DFT results

When the gas-phase ligand metathesis Sn(N(CH3)2)4 + BH3 → SnH(N(CH3)2)3 + BH2N(CH3)2 is calculated with transition-state theory with Eckart tunneling on r2SCAN-D4//ωB97X-D3(BJ) (remark: not checked against measurements; in ωB97M-V at 300 °C it's limited by collisions, so only an upper bound; overstated, as the saddle lies below the reactants), the common logarithm of the high-pressure limiting rate coefficient in cm³ molecule⁻¹ s⁻¹ at 100 °C is -9.2, the common logarithm of the high-pressure limiting rate coefficient in cm³ molecule⁻¹ s⁻¹ at 200 °C is -9.2, the common logarithm of the high-pressure limiting rate coefficient in cm³ molecule⁻¹ s⁻¹ at 300 °C is -9.1 and the common logarithm of the high-pressure limiting rate coefficient in cm³ molecule⁻¹ s⁻¹ at 400 °C is -9.1.